pristine ruthenium (0001) substrate, surface Ru atom (bonded to H and 9 Ru, and to C of the adsorbate; level with the adsorbate-free surface's top heavy atom) beside reacted tricarbonyl(2,3-dimethylbutadiene)ruthenium (split into C8H10O2Ru (on Ru) and CO (on Ru)), 0.99 nm⁻² coverage / r2SCAN ΔSCF on r2SCAN+rVV10 geometries (remark: its lab check passed, but had no case like this; other products may be lower) / Ru 3d5/2 binding energy (referenced to the Fermi level, calibrated to one measured line) 279.77 eV / Ru 3d5/2 CLS relative to the substrate component -0.22 eV / Ru 3d5/2 XPS shift due to initial-state effects, measured from the substrate's own peak -0.19 eV / ΔBE_final(Ru 3d5/2) vs. substrate peak -0.03 eV